{"compound": "Mo4S3Se2Te3", "space_group": "Pm, No. 6", "system": "V_Mo^0 center (next to 4 S and 2 Te), 24-site supercell, all Δμ = 0 relative to the elemental phases", "method": "r²SCAN+rVV10", "defect formation enthalpy ΔH_f [eV]": 4.95}